DFT results

formula; space group; method; total magnetic moment per atom [μ_B/atom]
6H-BaCrO3; P63/mmc; r2SCAN+U; 0.0
TiRu₇O₁₆; Immm, orthorhombic; DFT-r2SCAN; 0.1
melanothallite (Cu₂OCl₂); -; DFT-r2SCAN; 0.0
PuBr₃; C2/m, monoclinic; r2SCAN+rVV10; 1.2
C₁₂H₈CoN₁₀; C2/m, monoclinic; r2SCAN+rVV10; 0.0
Ba3MnTa2O9; P-3m1; r2SCAN+U; 0.0
Ag₆IrF₁₂; R3̄, rhombohedral; DFT-r2SCAN; 0.2
ScMn₂Ga₅; I4/mmm, tetragonal; DFT-r2SCAN; 0.0